Computed values

We ran MACE-MPA-0 (machine-learned potential) on ordered TiFeCoAl0.5Ga0.5 [P-4m2, no. 115] (on the lattice of Ti2Fe2Ir2AlGa) and found that its bulk modulus K is 102 GPa.
When Ni5Co3 [I-4m2, no. 119] is calculated with MACE-MPA-0 (machine-learned potential), the bulk modulus K is 221 GPa.
When Ni4Pd [C2/m, no. 12] is calculated with EAM (force field), the bulk modulus K is 160 GPa.
When TaNb5C3S6 [Cm] is calculated with rVV10, the bulk modulus K is 74 GPa.